First-principles data

Within MACE-MPA-0 (machine-learned potential), the (001) Ba2NbO4 surface (I4/mmm) (t_film = 6.6 Å) is found to have a surface energy of 0.3 J/m². Within r²SCAN, the (010) surface of YRh2Bi2 (Pmmn) (4.7 Å film) is found to have a surface energy of 0.7 J/m². Within SevenNet-l3i5+D3(BJ) (machine-learned potential), the (100) orthorhombic inverse perovskite Sr3SiO surface (t_film = 10.6 Å) is found to have a surface energy of 0.6 J/m². the (10-10) Ta4Nb5 surface (P-3m1) (t_film = 8.0 Å) was studied in PET-OMat-S (machine-learned potential), where its surface energy equals 2.2 J/m². Within r²SCAN+SOC, the (110) TiPtAu surface (I4mm) (t_film = 11.8 Å) (remark: doubtful: it includes the strain energy of another functional's geometry) is found to have a surface energy of 1.5 J/m². Within SCAN+rVV10, the (11-20) Ti2RhC surface (R-3m) (t_film = 8.9 Å) (remark: doubtful: it includes the strain energy of another functional's geometry) is found to have a surface energy of 2.7 J/m². the (110) lithium magnesium nitride surface (F-43m) (t_film = 3.5 Å) was studied in sX-LDA (remark: doubtful: it includes the strain energy of another functional's geometry), where its surface energy equals 1.5 J/m². Within GGA-PBEsol, the (11-20) surface of FrYO2 (P63/mmc) (5.3 Å film) is found to have a surface energy of 0.8 J/m². Within HSE06, the (001) surface of Ti3Ga2N (P4132) (8.5 Å film) (remark: doubtful: it includes the strain energy of another functional's geometry) is found to have a surface energy of 2.2 J/m². the (010) Cd4HgS4Se surface (Cm) (t_film = 8.3 Å) was studied in SOGGA (remark: doubtful: it includes the strain energy of another functional's geometry), where its surface energy equals 0.4 J/m². the (010) α-lead dioxide surface (Pbcn) (t_film = 5.9 Å) was studied in GAM (remark: doubtful: it includes the strain energy of another functional's geometry), where its surface energy equals 0.8 J/m². the (110) Ba4TeI4 surface (C2/m) (t_film = 9.2 Å) was studied in r²SCAN, where its surface energy equals 0.4 J/m². Within r²SCAN+rVV10, the (001) surface of Pb2CdTe3 (Immm) (6.6 Å film) is found to have a surface energy of 0.6 J/m². The (110) surface of YbPtSb (F-43m) (11.5 Å film) was studied in r²SCAN (remark: doubtful), where its surface energy equals 1.0 J/m². Within PET-OMat-S (machine-learned potential), the (010) surface of Ca3Cu4Si2 (C2/m) (4.0 Å film) is found to have a surface energy of 0.9 J/m². Within GGA-PBEsol, the (110) Ca4Mg surface (I4/m) (t_film = 6.8 Å) is found to have a surface energy of 0.5 J/m². Within r²SCAN, the (100) SrPdAuAs2 surface (P4/nmm) (t_film = 4.5 Å) is found to have a surface energy of 0.7 J/m². Within GGA-PBEsol, the (010) CoRhAs2 surface (P21/m) (t_film = 5.3 Å) is found to have a surface energy of 1.5 J/m². The (110) surface of CoNi3Cu2 (P4mm) (3.5 Å film) was studied in r²SCAN, where its surface energy equals 2.2 J/m². Within PET-OMAD-S (machine-learned potential), the (100) surface of Cs2TcBr4I2 (I4/mmm) (3.9 Å film) is found to have a surface energy of 0.1 J/m². Within r²SCAN, the (110) MnP-type vanadium monosulfide surface (t_film = 4.1 Å) is found to have a surface energy of 1.2 J/m². the (111) MgGa3 surface (Pm-3m) (t_film = 7.2 Å) was studied in GGA-PBEsol, where its surface energy equals 0.6 J/m². the (010) KHO surface (P21/c) (t_film = 3.9 Å) was studied in optB88-vdW (remark: doubtful: it includes the strain energy of another functional's geometry), where its surface energy equals 0.4 J/m². the (100) VAu3 surface (P4/nmm) (t_film = 9.3 Å) was studied in LDA (remark: doubtful: it includes the strain energy of another functional's geometry), where its surface energy equals 1.8 J/m².